First-principles data

ωB97M-V//ωB97X-D3(BJ) run on the gas-phase dissociation Zr(vinyl)(OMe)3⁺ → Zr(vinyl)(OMe)2⁺ + OCH3 (remark: not checked against measurements) finished: dissociation energy at 0 K = 2.60 eV
ωB97M-V//ωB97X-D3(BJ) run on gas-phase reaction SiOClBr⁻ → SiOCl + Br⁻ (remark: not checked against measurements) finished: dissociation energy at 0 K = 2.17 eV
ωB97M-V//ωB97X-D3(BJ) run on gas-phase dissociation InMe(dmae)⁺ → In(dmae) + CH3⁺, dmae: 2-dimethylaminoethoxo (remark: not checked against measurements) finished: dissociation energy at 0 K = 5.08 eV
ωB97M-V//ωB97X-D3(BJ) run on gas-phase dissociation InCpMe2⁺ → InMe2⁺ + Cp (remark: not checked against measurements) finished: dissociation energy at 0 K = 0.97 eV